Q: What does r²SCAN+rVV10 give for a top Li atom (originally bonded to 5 F) carrying 1 Br (the surface has 1 F fewer) on LiF(100) (1.18 nm² cell)?
A: The atomic charge of Li from Bader analysis is 0.91 e, the Li atom outward displacement is 0.11 angstrom, the shortest surface bond of the Li atom is 1.87 angstrom and the no. of Li-surface bonds left is 4.

Q: What does r2SCAN give for a Li atom occupying a Ti lattice site (LiTi) in anatase TiO2 [I41/amd, no. 141] (remark: this charge state isn't settled)?
A: The net atomic charge of Li from Bader analysis, defect charge state +2 is 0.90 e, the net atomic charge of Li from Bader analysis, defect charge state +1 is 0.90 e, the net atomic charge of Li from Bader analysis, defect charge state 0 is 0.89 e and the net atomic charge of Li from Bader analysis, defect charge state -3 is 0.91 e.

Q: What does r2SCAN give for interstitial Li (Li_i) in tetragonal HfO2 (remark: may be far off, from a poor partition)?
A: The net atomic charge of Li from Bader analysis, defect charge state +1 is 0.87 e.

Q: What does r²SCAN+rVV10 give for a Li atom occupying a Cd lattice site (LiCd) in greenockite (CdS)?
A: The net atomic charge of Li from Bader analysis, defect charge state +1 is 0.88 e and the net atomic charge of Li from Bader analysis, defect charge state -1 is 0.89 e.

Q: What does r2SCAN give for Li on Zn's site in wurtzite ZnO [P63mc]?
A: The net atomic charge of Li from Bader analysis, defect charge state -1 is 0.89 e.